Formula	Space group	Case	Theory	Result
HfZrAg	#123	-	LDA	density of states within about 0.2 eV of the Fermi level 0.536 states/eV per atom
Hf2ZnO	#63	-	PBEsol	density of states within about 0.2 eV of the Fermi level 0.455 states/eV per atom
Co3Pt2Pd2Ni	#115	-	AM05	density of states within about 0.2 eV of the Fermi level 1.373 states/eV per atom; spin polarisation near the Fermi level -70.38 %; largest spin moment on one atom 1.929 μB
β-MoGe2	I4/mmm	+3% uniaxial strain along [100]	r²SCAN	density of states within about 0.2 eV of the Fermi level 0.170 states/eV per atom; mean Fermi velocity 3.862 10⁵ m/s; energy relative to the unstrained cell 11.82 meV/atom; uniaxial stress, positive in tension 8.383 GPa